Computed values

[HSE06 on r²SCAN geometries] amorphous phase of In-Ga-Zn-O with 2:1:3 cation stoichiometry, O atom (bonded to 4 Zn; 3.64 Å from the defect) at interstitial H (charge -1; as a hydroxyl; nearest metals In at 2.5 Å, In at 2.5 Å, Zn at 2.9 Å, In at 2.9 Å and Zn at 3.0 Å) (remark: such values missed their lab check; a learned potential made the glass; metals trap two of the electrons, and in HSE06 such forms are almost never as stable as charge +1; includes a lasting rearrangement of the glass): electric quadrupole coupling constant C_Q of the O-17 nucleus = 2.80 MHz
[r2SCAN] amorphous In-Ga-Zn oxide (In:Ga:Zn = 10:1:1), O atom (bonded to 4 In; 3.04 Å from the defect) at an O vacancy (charge 0; the missing O was bonded to 2 In and 1 Ga; nearest metals Ga at 1.5 Å, In at 1.6 Å, In at 2.3 Å, In at 3.2 Å and In at 3.5 Å) (remark: such values missed their lab check; a learned potential made the glass): electric quadrupole coupling constant C_Q of the O-17 nucleus = -1.64 MHz, quadrupolar asymmetry parameter η_Q = 0.65
[r²SCAN with semicore states] amorphous In-Zn oxide (In:Zn = 5:1), O atom (bonded to 2 In and 2 Zn at 1.93 to 2.26 Å), defect-free, quenched sample 7 (remark: such values missed their lab check; a learned potential made the glass): electric quadrupole coupling constant C_Q of the O-17 nucleus = -1.63 MHz
[HSE06 on r²SCAN geometries] amorphous phase of In-Ga-Zn-O with 3:2:1 cation stoichiometry, O atom (bonded to 1 In, 1 Ga and 1 Zn; 2.92 Å from the defect) at an O vacancy holding one H (charge -1; as H on metal; the missing O was bonded to 2 In and 2 Ga; nearest metals Ga at 1.7 Å, Ga at 1.9 Å, In at 2.9 Å, In at 3.4 Å and In at 3.4 Å) (remark: such values missed their lab check; a learned potential made the glass; it may ionize in a larger cell; metals trap two of the electrons, and in HSE06 such forms are almost never as stable as charge +1; includes a lasting rearrangement of the glass): electric quadrupole coupling constant C_Q of the O-17 nucleus = 4.00 MHz